{"formula": "beta-Cr2N", "xc": "LDA", "density of states within about 0.2 eV of the Fermi energy [states/eV per atom]": 1.040}
{"formula": "U2Fe2Ga intermetallic", "sg": "#127", "xc": "rMS-RPBEl", "density of states within about 0.2 eV of the Fermi energy [states/eV per atom]": 1.142}
{"formula": "TaPt2 intermetallic", "sg": "#227", "xc": "PBEsol+SOC", "density of states within about 0.2 eV of the Fermi energy [states/eV per atom]": 1.053}
{"formula": "Mn2AuSnS4 (manganese gold tin sulfide)", "sg": "#121", "xc": "v2-sregTM", "density of states within about 0.2 eV of the Fermi energy [states/eV per atom]": 0.576, "maximum site-projected spin moment [μ_B]": 3.872}
{"formula": "Pt3Al", "sg": "Pm-3m", "xc": "HSEsol", "density of states within about 0.2 eV of the Fermi energy [states/eV per atom]": 0.515, "⟨vF⟩ [10⁵ m/s]": 5.188}
{"formula": "LaFeCo", "sg": "Imma", "xc": "GGA-PBEsol", "remark": "doubtful: it relaxed to a cell whose proportions differ from the given one's by over 8%", "density of states within about 0.2 eV of the Fermi energy [states/eV per atom]": 1.073, "spin polarisation in the vicinity of the Fermi level [%]": -45.73, "maximum site-projected spin moment [μ_B]": 1.904}
{"formula": "Cu2 Hg1 Se1 Sn1 Te3", "sg": "#8", "xc": "rev-vdW-DF2", "density of states within about 0.2 eV of the Fermi energy [states/eV per atom]": 0.091}
{"formula": "Ga5 N3 Sb2", "sg": "#160", "xc": "GGA-PBEsol", "density of states within about 0.2 eV of the Fermi energy [states/eV per atom]": 0.271}